DFT results

crystal	symmetry	functional	energy relative to the P-3m1 phase [meV atom⁻¹]
ScAgTe$_2$	P-4m2	r²SCAN+D3(BJ)	100.1
La$_2$O$_3$	R-3	BEEF-vdW	76.08